Computed values

| Compound | Space group | Method | Remark | Mean distance from the Zn site to its 6 nearest neighbours [Å] |
|---|---|---|---|---|
| Zn6SSe5 | C2/m | PBE | - | 2.667 |
| AgZn2GaO4 | P2/m | PBEsol | - | 2.209 |
| LiNbO3-type ZnSnO3 | - | PBEsol | doubtful | 2.151 |
| ordered ZnS0.25Se0.25Te0.5 | P2/m | PBE | - | 2.761 |